Simulation summary

Calculations on Rb2Sn2BiAs [P3m1] with r2SCAN+rVV10 shifted to the HSE06 gap yield a refractive index at 589 nm (across c) of 4.49 and a refractive index at 589 nm (along c) of 3.21.
Calculations on F2 H2 Sn1 [P21] with r2SCAN+rVV10 shifted to the HSE06 gap yield a refractive index at 589 nm (at 11° from c) of 1.70, a refractive index at 589 nm (along b) of 1.74 and a refractive index at 589 nm (at 24° from a) of 1.77.
Calculations on KZn4SbO7 [P63mc] with r2SCAN shifted to the HSE06 gap yield a refractive index at 589 nm (across c) of 1.96 and a refractive index at 589 nm (along c) of 1.97.
With r2SCAN+rVV10 shifted to the HSE06 gap, we obtain for Ag1 Cl6 K1 Th1 [P-31c] a refractive index at 589 nm (across c) of 1.73 and a refractive index at 589 nm (along c) of 1.71.
In experiments on BeH2 (phase not stated), the refractive index is 1.648 (at 589 nm). With r2SCAN shifted to the HSE06 gap, we obtain for alpha-BeH2 a refractive index at 589 nm (along a) of 1.75, a refractive index at 589 nm (along b) of 1.77 and a refractive index at 589 nm (along c) of 1.75.
With r2SCAN shifted to the HSE06 gap, we obtain for thortveitite-type In2Si2O7 a refractive index at 589 nm (along c) of 1.72, a refractive index at 589 nm (along b) of 1.76 and a refractive index at 589 nm (perpendicular to the bc plane) of 1.79.
Calculations on Hg1 O5 Tl1 V1 [C2/c] with r2SCAN shifted to the HSE06 gap yield a refractive index at 589 nm (nearly perpendicular to the bc plane) of 2.15, a refractive index at 589 nm (at 7° from c) of 2.28 and a refractive index at 589 nm (along b) of 2.39.
Calculations on KTlFeCl5 [C2/c] with r2SCAN+U+rVV10 shifted to the HSE06 gap yield a refractive index at 589 nm (at 61° from c) of 1.88, a refractive index at 589 nm (at 15° from a) of 1.94 and a refractive index at 589 nm (along b) of 2.00.
Calculations on Br2 Cd1 Cl2 Tl2 [Ama2] with r2SCAN+rVV10 shifted to the HSE06 gap yield a refractive index at 589 nm (along a) of 2.13, a refractive index at 589 nm (along b) of 2.09 and a refractive index at 589 nm (along c) of 2.11.
With r2SCAN shifted to the HSE06 gap, we obtain for Na1 S3 Tc1 V1 [P-1] a refractive index at 589 nm (at 16° from c) of 2.75, a refractive index at 589 nm (at 40° from a) of 2.95 and a refractive index at 589 nm (at 52° from a) of 2.95.
Calculations on Li2Mg3TiO6 [C2/m] with r2SCAN shifted to the HSE06 gap yield a refractive index at 589 nm (along b) of 1.90, a refractive index at 589 nm (nearly perpendicular to the bc plane) of 1.93 and a refractive index at 589 nm (at 5° from c) of 1.97.
In the lab, Ca2SiO4 (phase not stated) shows a refractive index of 1.724 (at 589 nm, in the basal plane, uniaxial positive form). With r2SCAN shifted to the HSE06 gap, we obtain for Ca2SiO4 [C2] a refractive index at 589 nm (at 26° from a) of 1.72, a refractive index at 589 nm (along b) of 1.73 and a refractive index at 589 nm (at 30° from c) of 1.74.
With r2SCAN+rVV10 shifted to the HSE06 gap, we obtain for K4HgSb2 [R-3m] a refractive index at 589 nm (across c) of 2.50 and a refractive index at 589 nm (along c) of 4.36.
With r2SCAN+rVV10 shifted to the HSE06 gap, we obtain for Rb2NaIn3Br6 [C2/m] a refractive index at 589 nm (along b) of 2.04, a refractive index at 589 nm (at 31° from a) of 2.05 and a refractive index at 589 nm (at 12° from c) of 2.06.
Calculations on Tl2U3HfO12 [R-3m] with r2SCAN shifted to the HSE06 gap yield a refractive index at 589 nm (across c) of 2.09 and a refractive index at 589 nm (along c) of 2.10.
Calculations on C10H8N8Pt [C2/c] with r2SCAN+rVV10 shifted to the HSE06 gap yield a refractive index at 589 nm (at 18° from c) of 1.73, a refractive index at 589 nm (at 24° from a) of 2.17 and a refractive index at 589 nm (along b) of 2.47.
Calculations on Ca1 Cl6 K1 Y1 [P-31c] with r2SCAN+rVV10 shifted to the HSE06 gap yield a refractive index at 589 nm (across c) of 1.66 and a refractive index at 589 nm (along c) of 1.65.
Calculations on Cs3Sn2Br3Cl4 [Immm] with r2SCAN+rVV10 shifted to the HSE06 gap yield a refractive index at 589 nm (along a) of 2.20, a refractive index at 589 nm (along b) of 2.61 and a refractive index at 589 nm (along c) of 2.15.
Calculations on Cs2 Mg2 Se1 Te2 [C2/m] with r2SCAN+rVV10 shifted to the HSE06 gap yield a refractive index at 589 nm (at 20° from a) of 2.19, a refractive index at 589 nm (at 11° from c) of 2.23 and a refractive index at 589 nm (along b) of 2.25.
In experiments on CdSnP2 (I-42d), the refractive index is 3.1 (chalcopyrite, at 1600 nm, in the basal plane) and the refractive index is 3.1 (chalcopyrite, at 1600 nm). Calculations on chalcopyrite CdSnP2 [I-42d] with r2SCAN+rVV10 shifted to the HSE06 gap yield a refractive index at 589 nm (across c) of 3.69 and a refractive index at 589 nm (along c) of 3.72.
With r2SCAN+rVV10 shifted to the HSE06 gap, we obtain for C4H4Li2O6 [P21/c] a refractive index at 589 nm (at 40° from c) of 1.49, a refractive index at 589 nm (at 46° from a) of 1.60 and a refractive index at 589 nm (along b) of 1.70.
With r2SCAN shifted to the HSE06 gap, we obtain for Na1 O4 Pu1 Rb2 [P2/m] a refractive index at 589 nm (at 51° from c) of 1.76, a refractive index at 589 nm (along b) of 1.89 and a refractive index at 589 nm (at 34° from a) of 1.97.
Calculations on NiMn2O4 [Imma] with r2SCAN+U shifted to the HSE06 gap yield a refractive index at 589 nm (along a) of 2.77, a refractive index at 589 nm (along b) of 3.54 and a refractive index at 589 nm (along c) of 3.11.
Calculations on C16H17NSi [P21/m] with r2SCAN+rVV10 shifted to the HSE06 gap yield a refractive index at 589 nm (along b) of 1.58, a refractive index at 589 nm (at 30° from a) of 1.98 and a refractive index at 589 nm (at 36° from c) of 2.19.